Q: What does r2SCAN give for C at an interstitial site in G-phase Zr6Pd16Si7?
A: The E_bind (single C interstitial) is 1.66 eV, the lattice volume expansion due to a single carbon interstitial is -0.7 Å3 and the change in the cell's net magnetic moment due to a single carbon interstitial is 0.00 Bohr magnetons.

Q: What does r2SCAN give for interstitial C in Ni3Si2 in Pnma?
A: The E_bind (single C interstitial) is -2.71 eV, the lattice volume expansion due to a single carbon interstitial is 4.8 Å3 and the change in the cell's net magnetic moment due to a single carbon interstitial is 0.00 Bohr magnetons.

Q: What does r2SCAN give for C at an interstitial site in Ni6GeB2 in Immm?
A: The E_bind (single C interstitial) is -1.86 eV, the lattice volume expansion due to a single carbon interstitial is 7.5 Å3 and the change in the cell's net magnetic moment due to a single carbon interstitial is 0.00 Bohr magnetons.

Task: estimate the r2SCAN result for C at an interstitial site in CaRhPd6 in P63/mmc.
Answer: E_bind (single C interstitial) -0.31 eV, lattice volume expansion due to a single carbon interstitial 9.5 Å3 and change in the cell's net magnetic moment due to a single carbon interstitial -3.12 Bohr magnetons

Q: What does PBEsol give for C at an interstitial site in TaNi12Si3 in Im-3m?
A: The E_bind (single C interstitial) is -1.81 eV, the lattice volume expansion due to a single carbon interstitial is 8.8 Å3 and the change in the cell's net magnetic moment due to a single carbon interstitial is 0.00 Bohr magnetons.

Task: estimate the r2SCAN result for C at an interstitial site in Zr9Ta3Pd32Al14 in R3m.
Answer: E_bind (single C interstitial) 2.07 eV, lattice volume expansion due to a single carbon interstitial -0.3 Å3 and change in the cell's net magnetic moment due to a single carbon interstitial 0.00 Bohr magnetons

Task: estimate the r2SCAN result for C at an interstitial site in Pd38Zn6As in Amm2.
Answer: E_bind (single C interstitial) -0.03 eV, lattice volume expansion due to a single carbon interstitial 5.5 Å3 and change in the cell's net magnetic moment due to a single carbon interstitial -6.98 Bohr magnetons

Q: What does r2SCAN give for C at an interstitial site in CaPd6Ag in P63/mmc?
A: The E_bind (single C interstitial) is -0.12 eV, the lattice volume expansion due to a single carbon interstitial is 8.1 Å3 and the change in the cell's net magnetic moment due to a single carbon interstitial is 0.00 Bohr magnetons.

Task: estimate the r2SCAN result for interstitial C in ZrNi4Zn in F-43m.
Answer: E_bind (single C interstitial) -2.00 eV, lattice volume expansion due to a single carbon interstitial 7.9 Å3 and change in the cell's net magnetic moment due to a single carbon interstitial 0.00 Bohr magnetons